## Ni₃GeSi, (112̄0) thin film, approximately 8 Å thick, indexed in the ordered unit cell, with V on the outermost Ge sites
PBEsol results
calculated electronic band gap: 0.0 eV

## CsRbOsO4 (I-4), (100) surface, 16.6 Å film
mBEEF results
calculated electronic band gap: 1.1 eV

## BaLa₄ (1 0 1) surface (I4/mmm), 11.0 Å slab
HSEsol results
calculated electronic band gap: 0.0 eV

## Sc₃NiZn₂ (1 1 0) surface (P4/mmm), 4.6 Å slab
HISS results
calculated electronic band gap: 0.0 eV

## K2PbSeTe (P21/m), (010) surface, 9.0 Å film
HSE06 results
calculated electronic band gap: 2.4 eV

## Au₃In₂Sn (0 1 0) surface (P2₁/m), 3.8 Å slab
PBEsol results
calculated electronic band gap: 0.0 eV

## Pd₇Ag₂ (101̄1) surface (P3̄1m), 10.6 Å slab
r²SCAN results
calculated electronic band gap: 0.0 eV

## Sr₃InAlSi₂ (Imm2)
HSE12s results
calculated electronic band gap: 0.0 eV

## Sr₂Au₂Bi (P4/mbm)
optB88-vdW results
calculated electronic band gap: 0.0 eV

## InBiSe₂ (R3m)
HSEsol results
calculated electronic band gap: 0.8 eV

## LiPrGe (P6̄2m)
HSEsol results
calculated electronic band gap: 0.2 eV

## RbSmSe2 (R-3m), (11-20) surface, 4.3 Å film
PBEsol results
calculated electronic band gap: 0.0 eV

## CuVO₃ (0 1 0) surface (Cm), 7.8 Å slab
r²SCAN results
calculated electronic band gap: 0.0 eV

## W₂S₂SeTe (Cm), nanosheet, 2-layer-thick film
LDA results
calculated electronic band gap: 0.8 eV

## Co₃NiCu₂ (112̄0) surface (P6̄m2), 4.9 Å slab
HSE06 results
calculated electronic band gap: 0.0 eV

## SrAl (101̄0) surface (P6₃/mmc), 7.7 Å slab
HSE06 results
calculated electronic band gap: 0.0 eV

## WSeTe (Pmmn), nanosheet, thickness 1 layer
HSE06 results
calculated electronic band gap: 1.6 eV

## Sr₃MnN₃ (P6₃/m)
HISS results
calculated electronic band gap: 0.0 eV

## Ti₂Pt₂In, (100) thin film, film thickness ~7 Å, plane indexed on the ordered lattice
HSEsol results
calculated electronic band gap: 0.0 eV

## LaNiGe₂ (0 0 1) surface (Cmcm), 8.4 Å slab
HSE06 results
calculated electronic band gap: 0.0 eV

## Nb5Ru6Pt (Immm)
HISS results
calculated electronic band gap: 0.0 eV

## TaCoTe₂ (P2₁/c), nanosheet, 2-layer-thick film
HSE06+D3(BJ) results
calculated electronic band gap: 0.0 eV

## ZrMoGe (1 0 0) surface (Pnma), 3.5 Å slab
LDA results
calculated electronic band gap: 0.0 eV

## Li₂Ba₂PSb (P6̄m2)
SCAN+rVV10 results
calculated electronic band gap: 1.1 eV